According to r²SCAN+SOC, a neutral Pd vacancy (next to 2 Ge and 9 Pd) in Pd4Ge (space group Cmmm) (30-atom cell, Ge-rich) (remark: doubtful: it includes the strain energy of another functional's geometry) has a defect formation energy of 0.89 eV.